Simulation summary

Cu3VSTe3 (R3m, No. 160) | DFT (PBEsol) | orientationally averaged effective hole mass (harmonic average) 0.336 m₀ | Voigt–Reuss–Hill shear modulus 23.62 GPa | E_Hill 59.38 GPa | second-order elastic constant C11 81.06 GPa | second-order elastic constant C12 28.96 GPa | second-order elastic constant C13 22.87 GPa